Computed values

compound, symmetry, system, method, remark, result
AgYSSe, P21, at 6 GPa, DFT (PBEsol), -, hole conductivity effective mass (directional harmonic mean) 0.414 m_0
CrPtF6, P-31c, on the lattice of CoPtF6, HSE06 hybrid DFT, -, calculated VBM–CBM gap 1.20 eV
NbTiSi4, F222, -, r2SCAN meta-GGA, -, volume per atom 14.3 Å³ per atom
Ti3AgNiRh, Amm2, -, BEEF-vdW, -, volume per atom 15.4 Å³ per atom
PtZrSi, Pnma, +3.6% uniaxial strain along [100], DFT (PBEsol), -, total energy per atom referenced to zero strain 14.08 meV atom⁻¹; tension-positive uniaxial stress 7.575 GPa
HgGeS, Pmn21, -, r2SCAN meta-GGA, -, hole conductivity effective mass (directional harmonic mean) 0.621 m_0
V4C2SnPb, P-6m2, -, r2SCAN meta-GGA, -, C44 71.52 GPa; Poisson's ratio νH in the Hill approximation 0.280; longitudinal wave velocity of the polycrystalline aggregate 5.415 km/s; transverse acoustic velocity vT in polycrystalline form 2.995 km/s; Debye temperature from elastic constants 413.3 K
SnPb6STe6, R3m, -, r2SCAN meta-GGA, -, hole conductivity effective mass (directional harmonic mean) 0.157 m_0
HgSn2Pb3S6, C2/m, -, PET-MAD-S 1.6 (machine-learned potential), -, minimum optical phonon frequency ω_min at the Γ point (imaginary modes negative) 11.97 cm^-1
Cs2TeCl4Br2, I4/mmm, -, optB88-vdW, without LO-TO splitting, highest optical phonon frequency at Γ 248 cm^-1
TaScS4, P2/m, -, rVV10, -, Voigt–Reuss–Hill shear modulus 26.43 GPa; E_VRH 64.93 GPa; Poisson's ratio νH in the Hill approximation 0.229
Fe2Ba2LiN3, C2/c, -, MACE-MPA-0 (machine-learned potential), -, volume per atom 17.1 Å³ per atom
VRbBr6, F-43m, +1.5% uniaxial strain along [001], PET-OMat-S+D3(BJ) (machine-learned potential), -, total energy per atom referenced to zero strain 0.167 meV atom⁻¹; tension-positive uniaxial stress 0.116 GPa
PtHfS3Te, P3m1, +4.5% uniaxial strain along [0001], r2SCAN+rVV10, -, mean lateral strain ε_lat -0.278 %
GaNiTlF6, P312, -, CHGNet 0.3.0 (machine-learned potential), without LO-TO splitting, highest optical phonon frequency at Γ 424 cm^-1
ordered CdSe0.75Te0.25, Cm, +2.4% biaxial strain in the (100) plane, vdW-DF-cx, -, volume per atom 30.4 Å³ per atom